Computed values

We ran r²SCAN on Cl on O's site next to Zr on Al's site in α-Al2O3 (space group R-3c) (in its lowest form at each charge) (remark: the spin is unsure; not checked against measurements) and found that its (0/+) donor level above the valence band is 5.83 eV, its linear pressure coefficient of ε(+1/0) − E_VBM is 12 meV/GPa and its pressure coefficient of the (+1/0) transition level relative to the conduction band, as depth below the CBM is 37 meV/GPa.

When a Ge vacancy (charge -2; 2.1 Å into the Si0.5Ge0.5 from the interface; nearest its centre are Si at 1.1 Å, Si at 2.1 Å and Ge at 2.1 Å) in a stack of Si0.5Ge0.5 grown pseudomorphically on Si(001) is calculated with PBEsol on HSE06 geometries (remark: atoms' shifts narrowly missed their lab check; one small model of the interface), the initial-state contribution to the defect-induced Si 2p binding-energy shift ΔEB, averaged over 2 atoms at a distance of 3.7 Å from the defect center is -0.28 eV, the defect-induced initial-state Si 2p core-level shift for one atom 3.8 Å from the defect center is -0.48 eV, the initial-state contribution to the defect-induced Ge 2p binding-energy shift ΔEB, averaged over 2 atoms at a distance of 3.9 Å from the defect center is -0.47 eV, the initial-state contribution to the defect-induced Si 2p binding-energy shift ΔEB, averaged over 3 atoms at a distance of 3.9 Å from the defect center is -0.52 eV and the defect-induced initial-state Si 2p core-level shift for one atom 4.4 Å from the defect center is -0.35 eV.